Computed values

- BaSrIr<sub>2</sub>O<sub>6</sub> (space group P3m1): r2SCAN (remark: doubtful: the cell and its end members may not have kept one structure) E<sub>mix</sub> (ref. BaIrO<sub>3</sub> and SrIrO<sub>3</sub>, both P63mc) 6.330 meV/atom